compound & system & theory & remark & result \\
\hline
(2×1)-reconstructed Si(100) with each dimer capped by one OH and one H (OH groups all on the same side of the row) & reaction O-[C3H9Si]* + MoO2Cl2 → O-MoOCl2(O[C3H9Si])* at a full inhibitor layer of (dimethylamino)trimethylsilane (bound by SiMe3(NMe2) + H* → SiC3H9* + C2H7N; 3.4 per nm²), less one molecule per cell,, 1.18 nm² supercell, gas pressure 10 Pa & transition-state theory on optB88-vdW//r²SCAN+rVV10 & not checked against measurements; the product can fall back, so it assumes a further step that takes 1 s; with estimated vibrations & base-10 logarithm of the per-site net rate in s⁻¹ at 250 °C, assuming no competing reactions -7.3; base-10 logarithm of the per-site net rate in s⁻¹ at 400 °C, assuming no competing reactions -8.4; base-10 logarithm of the per-site net rate in s⁻¹ at 550 °C, assuming no competing reactions -9.4 \\
a-Si3N4 with 4.3 NH2/nm² and 4.3 NH/nm² & reaction Mo(cht)(CO)3 → Mo(cht)(CO)2* + CO (Mo(cht)(CO)3 = tricarbonyl(cycloheptatriene)molybdenum) at a full inhibitor layer of butanal (bound by butanal → C4H8O*; 0.9 per nm²), 1.16 nm² supercell, gas pressure 10 Pa & transition-state theory on ωB97M-V//r²SCAN+rVV10 & not checked against measurements; an unconfirmed saddle; its edge-sharing tetrahedra may be unusually reactive; one patch of a glass that a learned potential made; the slab has a lower form; with estimated vibrations & base-10 logarithm of the per-site net rate in s⁻¹ at 150 °C, assuming no competing reactions -7.7; base-10 logarithm of the per-site net rate in s⁻¹ at 250 °C, assuming no competing reactions -6.5; base-10 logarithm of the per-site net rate in s⁻¹ at 350 °C, assuming no competing reactions -5.7 \\
non-crystalline HfO2 with 6.7 surface OH groups per square nanometer & reaction O-H* + HfCp2Me2 → O-Hf(C5H5)Me2* + CpH (HfCp2Me2 = bis(cyclopentadienyl)dimethylhafnium) at a full inhibitor layer of butanethiol (bound by BuSH + OH* → C4H9S* + H2O; 3.3 per nm²), 1.19 nm² supercell, gas pressure 10 Pa & transition-state theory on rev-vdW-DF2//r²SCAN+rVV10 & not checked against measurements; a surface atom is drawn up, over an unknown barrier; an unconfirmed saddle; one patch of a glass that a learned potential made; the separated products may be too high; with estimated vibrations & base-10 logarithm of the per-site net rate in s⁻¹ at 150 °C, assuming no competing reactions -28.2; base-10 logarithm of the per-site net rate in s⁻¹ at 250 °C, assuming no competing reactions -23.4; base-10 logarithm of the per-site net rate in s⁻¹ at 350 °C, assuming no competing reactions -20.0 \\
non-crystalline Al2O3 with 7.2 surface OH groups per square nanometer & reaction O-H* + MoO2Cl2 → O-MoO2Cl* + HCl at a full inhibitor layer of pyridine (bound by pyridine → pyridine*; 0.9 per nm²), 1.11 nm² supercell, gas pressure 10 Pa & transition-state theory on rev-vdW-DF2//r²SCAN+rVV10 & not checked against measurements; one patch of a glass that a learned potential made; the slab has a lower form; with estimated vibrations & base-10 logarithm of the per-site net rate in s⁻¹ at 250 °C, assuming no competing reactions 4.2; base-10 logarithm of the per-site net rate in s⁻¹ at 400 °C, assuming no competing reactions 4.0; base-10 logarithm of the per-site net rate in s⁻¹ at 550 °C, assuming no competing reactions 3.6 \\
non-crystalline SiO2 with 4.1 surface OH groups per square nanometer & reaction O-H* + Hf(OtBu)4 → O-Hf(OtBu)3* + tBuOH (Hf(OtBu)4 = tetrakis(tert-butoxo)hafnium) at a full inhibitor layer of (dimethylamino)trimethylsilane (bound by SiMe3(NMe2) + H* → SiC3H9* + C2H7N; 2.8 per nm²), 1.45 nm² supercell, gas pressure 10 Pa & transition-state theory on rev-vdW-DF2//r²SCAN+rVV10 & not checked against measurements; from a constrained structure, not a true saddle; one patch of a glass that a learned potential made; the slab has a lower form; with estimated vibrations & base-10 logarithm of the per-site net rate in s⁻¹ at 150 °C, assuming no competing reactions -30.2; base-10 logarithm of the per-site net rate in s⁻¹ at 250 °C, assuming no competing reactions -26.0; base-10 logarithm of the per-site net rate in s⁻¹ at 350 °C, assuming no competing reactions -23.1 \\
bare W(110) slab & reaction Ru(tmm)(CO)3 → C7H5O3Ru* + H* (by C-H scission; Ru(tmm)(CO)3 = tricarbonyl(trimethylenemethane)ruthenium) at a full inhibitor layer of aniline (bound by aniline → C6H6N* + ½ H2; 2.0 per nm²), less one molecule per cell,, 1.48 nm² supercell, gas pressure 10 Pa & transition-state theory on r²SCAN+rVV10 & not checked against measurements; with estimated vibrations & base-10 logarithm of the per-site net rate in s⁻¹ at 150 °C, assuming no competing reactions 4.2; base-10 logarithm of the per-site net rate in s⁻¹ at 250 °C, assuming no competing reactions 4.2; base-10 logarithm of the per-site net rate in s⁻¹ at 350 °C, assuming no competing reactions 4.1 \\
bare Cu(111) slab & reaction [C2H5O]* + Hf(NEtMe)4 → NEtMe* + [C2H5O]Hf(NEtMe)3 (Hf(NEtMe)4 = tetrakis(ethylmethylamido)hafnium) at a full inhibitor layer of ethanol (bound by EtOH → C2H5O* + ½ H2; 4.7 per nm²), less one molecule per cell,, 1.48 nm² supercell, gas pressure 10 Pa & transition-state theory on r²SCAN+rVV10 & not checked against measurements; with estimated vibrations & base-10 logarithm of the per-site net rate in s⁻¹ at 150 °C, assuming no competing reactions -6.4; base-10 logarithm of the per-site net rate in s⁻¹ at 250 °C, assuming no competing reactions -6.0; base-10 logarithm of the per-site net rate in s⁻¹ at 350 °C, assuming no competing reactions -5.7 \\
TiN(100) (clean surface) & reaction [C4H10O3Si]H* + MoO2Cl2 → [C4H10O3Si]MoOCl2(OH)* at a full inhibitor layer of butyltrihydroxysilane (bound by Si(nBu)(OH)3 → SiC4H11O3* + ½ H2; 5.6 per nm²), 1.78 nm² supercell, gas pressure 10 Pa & transition-state theory on r²SCAN+rVV10 & not checked against measurements; a higher saddle may lie on the way; the product can fall back, so it assumes a further step that takes 1 s; with estimated vibrations & base-10 logarithm of the per-site net rate in s⁻¹ at 250 °C, assuming no competing reactions -31.1; base-10 logarithm of the per-site net rate in s⁻¹ at 400 °C, assuming no competing reactions -27.5; base-10 logarithm of the per-site net rate in s⁻¹ at 550 °C, assuming no competing reactions -25.3 \\